1. ScAlF6 in Fm-3m, on the lattice of YAlF6: HSE06 calculated energy band gap 8.33 eV
2. CaAuInGa in C2/m, at a pressure of 3 GPa: PET-OMat-S (machine-learned potential) (remark: without LO-TO splitting) highest-frequency Γ mode without LO–TO splitting 201 cm^-1
3. Sc4C2SbP in P-6m2: HISS calculated energy band gap 0.00 eV
4. LaRhP in P-6m2: rev-vdW-DF2 atomic volume 20.5 Å^3/atom
5. GaB3P3Sb in Cm: HSE06 calculated lowest direct band-gap energy E_dir 1.141 eV
6. D022 WNi3: WC average DOS within approximately ±0.2 eV of the Fermi level 0.669 states/eV per atom, mean Fermi speed 3.182 10⁵ m/s
7. MgZn2Be3As3H3 in R3: GGA-PBEsol (remark: doubtful: the cell and its end members may not have kept one structure) energy of mixing ΔE_mix (reference states: MgBeAsH and ZnBeAsH, both in space group P3m1) 4.594 meV per atom
8. Sn3Si2C3 in Fmm2: r2SCAN+SOC calculated energy band gap 0.00 eV
9. CaAlF6 in Fm-3m, uniaxial strain ε = -0.75% along [111]: PET-MAD-S 1.6 (machine-learned potential) atomic volume 16.5 Å^3/atom
10. MgZrPdAg in F-43m: r²SCAN C44 42.23 GPa, Poisson's ratio (Voigt–Reuss–Hill average) 0.370, vL (polycrystal) 4.596 km/s, transverse sound velocity vt of the polycrystalline aggregate 2.090 km/s, Debye temperature (elastic) 267.2 K
11. La2AuCuGe2 in P-6m2: r²SCAN average DOS within approximately ±0.2 eV of the Fermi level 0.423 states/eV per atom, intraband plasma frequency ωp (isotropic average) 1.635 eV, ab-plane unscreened plasma frequency 1.937 eV, directionally averaged resistivity–mean free path product 62.87 10⁻¹⁶ Ω m², in-plane ρ0 × λ (⊥ c) 46.83 10⁻¹⁶ Ω m², product of resistivity and electron mean free path along the c direction 199.7 10⁻¹⁶ Ω m²
12. Ni10SnGe in C2/m: rev-vdW-DF2 (remark: doubtful: it includes the strain energy of another functional's geometry) energy of mixing ΔE_mix (reference states: Ni5Sn and Ni5Ge, both in space group Cmmm) 10.41 meV per atom
13. Mg2Be3STe4 in R3m: GGA-PBEsol calculated lowest direct band-gap energy E_dir 1.196 eV
14. NaLiZnS2 in P3m1: RPA@r2SCAN ΔEf -1.36 eV/atom
15. zirconium diselenide in R-3m, under biaxial strain of +1.5% in the (0001) plane, other dimensions fixed: optB88-vdW E_strain 4.506 meV per atom, mean in-plane stress σ∥ (positive = tensile) 1.815 GPa
16. BaSr3O8 in Immm: r2SCAN+D3(BJ) (remark: doubtful: it includes the strain energy of another functional's geometry) ΔEf -2.13 eV/atom